DFT results

- VMoS₂Te₂ (P6̄m2): optB86b-vdW net spin moment 0.16 Bohr magnetons per atom
- B2 CuTi: revPBE net spin moment 0.44 Bohr magnetons per atom
- CuNi (Pmmn), under biaxial strain of +0.75% in the (001) plane: GGA-PBEsol net spin moment 0.14 Bohr magnetons per atom
- WMo2ReS8 (P3m1): PBE+D3(BJ) net spin moment 0.02 Bohr magnetons per atom
- MnW (Pm3̄m): PW91 (remark: not the ground state; doubtful) net spin moment 0.22 Bohr magnetons per atom
- Fe₂Sr₂O₅ (P4/mmm), magnetic moments reversed on every other (100) plane: GGA-PBEsol net spin moment 0.16 Bohr magnetons per atom
- Mn₂Sr₂O₅ (P4/mmm), Cmmm starting structure: GGA-PBEsol (remark: not the ground state) net spin moment 0.77 Bohr magnetons per atom
- MnSiCO (Cm), +1.5% biaxial (001) strain at constant perpendicular cell length: GGA-PBE net spin moment 0.00 Bohr magnetons per atom
- V₂WNbO₈ (Cmm2), under biaxial strain of +1.2% in the (100) plane: GGA-PBEsol net spin moment 0.23 Bohr magnetons per atom
- Fe3AlB (Pm-3m): GGA-PBEsol net spin moment 0.81 Bohr magnetons per atom
- V₂Ni₂CaO₈ (R3̄): r²SCAN net spin moment 0.00 Bohr magnetons per atom
- Pb2TiMnO6 (P4/mmm), +2% biaxial strain in the (001) plane, other dimensions held: GGA-PBE net spin moment 0.30 Bohr magnetons per atom